First-principles data

| compound | system | functional | remark | result |
|---|---|---|---|---|
| (2×2)-O/Ru(0001) (0.25 ML, hcp hollow) | Cl atom (bonded to Ta, and to Ru of the surface; one of 2 alike) of intact adsorbed TaCl5, coverage 0.99 per nm² | RPBE ΔSCF on r²SCAN+rVV10 geometries | not checked against measurements | ΔEB(Cl 2p3/2) vs. TaCl5(g) (Cl bound to Ta, 2.32 Å from its heavy neighbor) after adding the work function Φ of the adsorbate-free surface -1.61 eV |
| hydroxylated α-cristobalite SiO2(101) (single silanols, 4.9 OH/nm²) | Cl atom (in Cl2MoO; bonded to Mo) of the adsorbed product of the step O-MoOCl3* + H → O-MoOCl2* + HCl (earlier: MoOCl4 binds at O-H and loses Cl as HCl), coverage 0.61 per nm² | r²SCAN ΔSCF on r²SCAN+rVV10 geometries | not checked against measurements; the product may have lower forms | Cl 2p3/2 CLS vs. Mo-bonded Cl in gas-phase MoOCl4 -1.41 eV; initial-state contribution to the chlorine 2p3/2 chemical shift from chlorine bonded to molybdenum in MoOCl4 vapour -1.14 eV; final-state relaxation contribution to the Cl 2p3/2 chemical shift from chlorine bonded to molybdenum in the free MoOCl4 molecule -0.27 eV |
| OH-terminated amorphous HfO2 (6.7 OH nm⁻²) | Cl atom (bonded to 3 F, and to O of the surface) of intact adsorbed ClF3, coverage 0.84 per nm² | r²SCAN ΔSCF on r²SCAN+rVV10 geometries | not checked against measurements; one small patch, and a learned potential made the glass; at best metastable, as a reacted form is lower; less sure, as electrons probably drifted into a level that the hole pulls down | ΔBE(Cl 2p3/2) vs. gas-phase ClF3 (reference Cl bonded to 3 F) -4.70 eV; Cl 2p3/2 final-state shift (screening part only) vs. Cl bonded to 3 F in ClF3(g) -2.69 eV |